Calculated properties

r²SCAN+rVV10 run on La₂SeF₂Cl₂ in R3̄m, free-standing 2D crystal, number of layers: 2 finished: conduction-band effective mass = 0.72 m_0
rVV10 run on ScHI₂ in Cmcm (remark: doubtful) finished: conduction-band effective mass = 1.14 m_0
GLLB-SC run on epsilon-InSe in P-6m2, sheet, 3 layers finished: conduction-band effective mass = 0.17 m_0
r2SCAN run on CsNaMgO2 in C2/c finished: conduction-band effective mass = 0.35 m_0
r2SCAN run on MgSn5Te6 in C2/m finished: conduction-band effective mass = 0.22 m_0
r²SCAN+rVV10 run on Sb₆S₃Se₂Te₄ in Cm finished: conduction-band effective mass = 0.16 m_0
r²SCAN+D3(BJ) run on Mg₂BrI₃ in Pm finished: conduction-band effective mass = 0.56 m_0
BEEF-vdW run on In₂Al₂PSb₃ in Cm (remark: doubtful: the gap is so narrow that the bands may be inverted) finished: conduction-band effective mass = 0.06 m_0